DFT results

compound  space group  case  functional  remark  result
CoFe  Cmmm  (100) surface, 7.0 Å film  DFT-r2SCAN  -  electronic density of states near the Fermi level (within about 0.2 eV) 0.582 states/eV per atom; spin polarization ratio near the Fermi energy -50.67 %; maximum local spin moment 3.134 μB
N2 Ti1 Zr1 (11-20) surface  #166  4.7 Å thick layer  optB88-vdW  doubtful  electronic density of states near the Fermi level (within about 0.2 eV) 0.573 states/eV per atom